{"compound": "MoSeTe", "space_group": "P-3m1", "system": "sheet, 3 layers", "method": "rev-vdW-DF2", "remark": "doubtful", "valence band maximum below the vacuum level [eV]": 5.1}
{"compound": "zinc-blende MgSe", "system": "(110) slab, 16.8-Å-thick slab", "method": "LDA", "remark": "doubtful: it includes the strain energy of another functional's geometry", "surface energy [J m⁻²]": 0.6}